Computed values

With r²SCAN+rVV10, we obtain for TlIn5S6 (P21/m, monoclinic) a heat of formation of -0.71 eV/atom.
With GW (G0W0 from r²SCAN), we obtain for VO(PO4) (P4/n, tetragonal) a computed minimum direct energy gap of 3.80 eV, a spectral weight of the quasiparticle peak at the VBM of 0.73 and a QP renormalization factor Z_CBM of 0.71.
Calculations on PdAgAu2 (P4/mmm, tetragonal) with DFT-r2SCAN yield a hyperbolic window width of 0.00 eV and an absorptive part ε_2 of the interband dielectric function averaged from 800 to 2500 nm of 15.
With DFT-r2SCAN, we obtain for Y2IrPd (Fm-3m, cubic) a DOS at E_F of 0.46 per eV per atom.